Q: What does PET-OMAD-S (machine-learned potential) give for orthorhombic Sn2Si5Ge7 [Imm2, #44] (Imm2 order with 43% unlike pairs)?
A: The energy relative to the Imm2 ordering with 29% unlike pairs is 1.679 meV/atom.

Q: What does Stillinger-Weber (force field) give for tetragonal Hg5S2Se2Te [I-4m2, #119] (Imm2 order with 57% unlike pairs)?
A: The energy relative to the Imm2 ordering with 29% unlike pairs is 0.350 meV/atom.